CeOs3B2 in P6/mmm / DFT-PBEsol / common logarithm of the Kondo scale T_K in K: 4.0 / P(4f⁰) for Ce (Kondo model): 45 % / mean hybridisation ⟨Δ_4f⟩ from −3 to 0 eV relative to E_F: 237 meV